Computed values

| formula | space group | system | method | remark | result |
|---|---|---|---|---|---|
| TaN | P-6m2 | vacancy-mediated migration of Os, occupying the Ta lattice site, associated with a missing Ta atom | PBEsol on r2SCAN geometries | not checked against measurements | solute–vacancy binding enthalpy at 0 K (positive when the pair is bound) 1.69 eV |
| IrAl | Pm-3m | Mn(Ir) defect | RPBE on r2SCAN geometries | not checked against measurements; may not be converged with the cell's size | defect formation energy of dissolved Mn, chemical potentials fixed by bulk Mn and bulk Ir 0.67 eV |
| NiAl | Pm-3m | under uniaxial tension along [210], all other stress components relaxed | r2SCAN meta-GGA | - | length of the most stretched Ni–Ni bond at 12.5% tensile strain 3.281 Å; length of the most stretched Ni–Ni bond at 15% tensile strain 3.364 Å; length of the most stretched Ni–Ni bond at 17.5% tensile strain 3.446 Å; length of the most stretched Ni–Ni bond at 20% tensile strain 3.528 Å; length of the most stretched Ni–Ni bond at 22.5% tensile strain 3.600 Å; length of the most stretched Ni–Ni bond at 25% tensile strain 3.671 Å |
| gaseous GaCl3(NMe3) | - | name: trichloro(trimethylamine)gallium | binary-encounter-Bethe (BEB) theory on G0W0 levels//ωB97X-D3(BJ) | not checked against measurements | electron-impact total ionization cross section (TICS) at 12 eV 0.459 Å²; electron-impact total ionization cross section (TICS) at 15 eV 3.07 Å²; electron-impact total ionization cross section (TICS) at 20 eV 8.45 Å²; electron-impact total ionization cross section (TICS) at 30 eV 16.0 Å²; electron-impact total ionization cross section (TICS) at 50 eV 22.2 Å²; electron-impact total ionization cross section (TICS) at 70 eV 23.5 Å² |